monoclinic BaV₂O₄(SeO₃)₂·H₂O in P2₁/c, no. 14
functional: HSE06
calculated direct band gap: 2.69 eV
calculated band-gap energy (incl. SOC): 2.62 eV

tetragonal CaIrSi₂Tc in I4̄m2, no. 119
functional: r2SCAN
imaginary part of the interband dielectric function at 3 eV: 10
imaginary part of the interband dielectric function at 5 eV: 7.6